monoclinic HfO2, In–Cu complex (In_Hf–Cu_i), charge -1, spin 1/2, about C1 symmetry, nucleus: Hf with 7 O at 2.04 to 2.28 Å, 4.36 Å from the atom with the most spin | r2SCAN on HSE06 geometries (remark: this charge is never the stable one) | net spin on the atom (in its Voronoi cell) 0.020 electrons
amorphous In-Ga oxide (In:Ga = 3:1), O atom (bonded to 3 In at 2.04 to 2.09 Å), defect-free, quenched sample 8 | HSE06 on r2SCAN geometries (remark: such values missed their lab check; a learned potential made the glass) | quadrupole coupling C_Q of ¹⁷O 5.45 MHz